Calculated properties

According to r²SCAN with HSE06 band edges, a Ni-on-B substitution in c-boron nitride (in the growth that favours it most, with chemical potentials relative to the elements of 0 eV for Ni and -1.6 eV for B) (remark: not converged with the cell's size; not checked against measurements) has a formation energy with Fermi level at valence band top (charge +2) of 4.31 eV, a formation energy with Fermi level at valence band top (charge +1) of 4.47 eV, a formation energy with Fermi level at valence band top (charge 0) of 5.29 eV, a formation energy with Fermi level at valence band top (charge -1) of 8.44 eV, a formation energy with Fermi level at valence band top (charge -2) of 13.60 eV and a formation energy with Fermi level in mid gap of 5.29 eV.
At the r²SCAN with HSE06 band edges level, a B-on-O substitution in ordered Hf₀.₅Zr₀.₅O₂ [Cmmm] (on the 4j site with 2 Hf + 1 Zr neighbours at a mean 2.10 Å, in the growth that favours it most, with chemical potentials relative to the elements of -0.18 eV for B and -4.2 eV for O) (remark: an unsure finite-size correction; the host itself is unstable; the chemical potentials are unsure; not checked against measurements) shows a formation energy with Fermi level at valence band top (charge +5) of -12.85 eV and a formation energy with Fermi level in mid gap of 0.39 eV.
At the r²SCAN with HSE06 band edges level, a C-on-Dy substitution in cubic dysprosium(III) oxide (on the 24d site with 6 O neighbours at a mean 2.28 Å, in the growth that favours it most, with chemical potentials relative to the elements of 0 eV for C and -5.59 eV for Dy) (remark: the guest's 4f shell is frozen; not checked against measurements) shows a formation energy with Fermi level at valence band top (charge +1) of 0.45 eV, a formation energy with Fermi level at valence band top (charge 0) of 4.85 eV, a formation energy with Fermi level at valence band top (charge -1) of 7.55 eV, a formation energy with Fermi level at valence band top (charge -2) of 12.57 eV, a formation energy with Fermi level at valence band top (charge -3) of 17.64 eV and a formation energy with Fermi level in mid gap of 3.18 eV.
According to r²SCAN with HSE06 band edges, Si at an interstitial site in ZrO₂ (zirconium oxide) [P4₂/nmc] (in the growth that favours it most, with chemical potentials relative to the elements of -0.1 eV for Si) (remark: a lower state may be missing; the guest may have taken a host atom's site; not checked against measurements) has a formation energy with Fermi level at valence band top (charge 0) of 6.26 eV.